LAK ΔSCF on r²SCAN geometries predicts that a Ga atom (neighbours O at 1.81 and 1.89 Å; H at 1.58 and 1.62 Å; nearest metal Ga at 3.03 Å; 1.58 Å from the defect) at an O vacancy holding two H (charge 0; as two H on metals; the missing O was bonded to 2 In, 1 Ga and 1 Zn; nearest metals In at 1.8 Å, Ga at 2.1 Å, Zn at 2.4 Å, In at 2.4 Å and In at 3.4 Å) in amorphous oxide with a metal composition of In:Ga:Zn = 2:3:1 (remark: not checked against measurements; a learned potential made the glass) has a core-level Ga 2p binding-energy shift (relative to its element's mean in the defect-free film) of -0.11 eV.

DFT (r2SCAN) predicts that an O atom (bonded to 1 In and 2 Ga; to 1 In, 2 Ga and 1 Zn without the defect; 3.45 Å from the defect) at interstitial H (charge -1; as a hydroxyl; nearest metals Ga at 2.4 Å, In at 2.4 Å, Ga at 2.6 Å, Ga at 2.7 Å and Ga at 3.3 Å) in amorphous oxide with a metal composition of In:Ga:Zn = 1:4:1 (remark: not checked against measurements; a learned potential made the glass; metals trap two of the electrons, and in HSE06 such forms are almost never as stable as charge +1; includes a lasting rearrangement of the glass; without the cell's charged background, about 0.2 eV higher per unit of positive charge; with the core hole its sign may differ) has an initial-state O 1s binding-energy shift (relative to its element's mean in the defect-free film) of 0.39 eV and an initial-state O 1s binding-energy shift (relative to the same atom without the defect) of 0.10 eV.

rev-vdW-DF2 gives the reaction CH3CH2CHC* → CH3CHCHC* + H* on W(110) a C-H distance in the transition state (breaking bond) of 1.51 Å, a magnitude of the transition state's imaginary frequency (rigid slab) of 937 cm-1, a net Bader charge on the adsorbate in the transition state of -1.29 e and a zero-point correction to the forward barrier of -0.13 eV.

HISS gives an N dangling bond (backed by two Si) with added H near the interface of SiO2 on Si3N4 (0.4 Å into the amorphous Si3N4 from interface 1) (remark: one site in one model; shallow levels aren't counted; a lower structure may be missing) a stable charge across the gap of amorphous Si3N4 of 0.00 e.